DFT results

## BaBePH in P3m1, no. 156
r²SCAN results
static dielectric constant: 14.2

## Be5Se2Te3 in I-4m2
GGA-PBEsol results
static dielectric constant: 8.5

## brownmillerite Sr2In2O5 in Ima2, +1.2% biaxial strain in the (100) plane
r²SCAN results
static dielectric constant: 13.2

## LiVF6 in C2/m
r2SCAN+D3(BJ) results
static dielectric constant: 7.2

## titanium platinum aluminum antimonide Ti2Pt2AlSb in I-42d, no. 122
GGA-PBEsol results
remark: doubtful
static dielectric constant: 25.6

## ordered Cs0.5Rb0.5S in Imm2, no. 44
GGA-PBEsol results
static dielectric constant: 5.5

## Rb2HOCl in P21/m
GGA-PBEsol results
static dielectric constant: 7.0

## In2Al3Sb5 in Imm2
GGA-PBEsol results
remark: doubtful
static dielectric constant: 15.6

## ordered Mg0.6Zn0.4S in R3m, no. 160
r²SCAN results
static dielectric constant: 7.2

## francium gold copper selenide FrAu2CuSe2 in C2/m, no. 12
r²SCAN results
static dielectric constant: 7.5

## Ba3SrAu2O4Cl2 in Cm
GGA-PBEsol results
static dielectric constant: 9.1

## CaHOBr in P63mc, no. 186, on the lattice of SrHOBr
GGA-PBEsol results
static dielectric constant: 10.0

## InAlPAs in P3m1, no. 156, +3% shear strain between [1-100] and [0001]
GGA-PBEsol results
remark: doubtful
static dielectric constant: 12.8

## rubidium indium thallium selenide RbIn2TlSe4 in P-6m2, no. 187, -2% biaxial strain in the (10-10) plane
r²SCAN results
static dielectric constant: 18.2

## sodium beryllium arsenide NaBeAs in P63/mmc, no. 194
GGA-PBEsol results
remark: doubtful
static dielectric constant: 12.4

## chalcopyrite copper aluminium disulphide in I-42d, no. 122
GGA-PBEsol results
static dielectric constant: 8.8
lab value: static permittivity 7

## cesium potassium lithium telluride CsKLi2Te2 in P4mm, no. 99
r²SCAN results
static dielectric constant: 8.5

## cesium gold hydride Cs2AuH5 in I4mm, no. 107
GGA-PBEsol results
static dielectric constant: 6.4

## magnesium cadmium telluride MgCd2Te3 in Cmc21, no. 36, -0.75% uniaxial strain along [001]
r²SCAN results
static dielectric constant: 9.2

## MgHfSiO5 in Cc, no. 9, at 8 GPa
r²SCAN results
static dielectric constant: 10.0

## gold indium selenide AuInSe2 in C2, no. 5
GGA-PBEsol results
remark: doubtful
static dielectric constant: 17.3

## intermetallic Rb2Pt in Fm-3m, no. 225
GGA-PBEsol results
static dielectric constant: 8.5

## Ge2N2O in Cmc21, no. 36, -1% uniaxial strain along [010]
r²SCAN results
static dielectric constant: 7.1

## barium calcium telluride Ba2CaTe3 in P-3m1, no. 164
GGA-PBEsol results
static dielectric constant: 12.9